- H2O* → OH* + H* on Mo(110) precovered with 1.8 CH2CHCHCH2/nm², surface cell area 1.12 nm²: harmonic transition-state theory on RPBE//rev-vdW-DF2 (remark: the layer has a lower arrangement that the search missed) log10 of the forward rate constant in s⁻¹ at 200 °C 8.5, log10 of the forward rate constant in s⁻¹ at 300 °C 9.1, log10 of the forward rate constant in s⁻¹ at 400 °C 9.6, log10 of the site-normalized backward rate constant in s⁻¹ at unit coverages, 300 °C -0.9